We ran DFT (PBE) on K2SrCd3 [P63/mmc] and found that its calculated band gap is 0.00 eV.
When MgTaNbO6 [P3] is calculated with DFT (PBE), the calculated band gap is 3.58 eV.
When Ti2Ni5Pt [Cmcm] is calculated with r2SCAN meta-GGA, the calculated band gap is 0.00 eV.
We ran optB86b-vdW on SbTeI [C2/m] and found that its calculated band gap is 0.74 eV. Experiment gives SbTeI (phase not stated) an optical gap of 1.28 eV (in the basal plane, light polarised E perpendicular to c).
We ran r2SCAN+rVV10 on BiPdO2Cl [P4mm] and found that its calculated band gap is 0.21 eV.
We ran HSE06 hybrid DFT on RbZnIn2P3 [P42/mmc] and found that its calculated band gap is 1.13 eV.
We ran HSE06 hybrid DFT on PbScO2F [Imma] and found that its calculated band gap is 3.81 eV.
We ran DFT (PBE) on KAuO2 [Cmcm] and found that its calculated band gap is 1.61 eV.
We ran r2SCANh on Cs2LiInH6 [P-3m1] and found that its calculated band gap is 2.84 eV.
When Rb2KAgH5 [I4/mcm] is calculated with r2SCAN meta-GGA, the calculated band gap is 0.00 eV.
When Sr7Fe2O10 [R-3m] is calculated with r2SCAN meta-GGA, the calculated band gap is 1.02 eV.
We ran r2SCAN meta-GGA on Nb5CuP3 [Amm2] and found that its calculated band gap is 0.00 eV.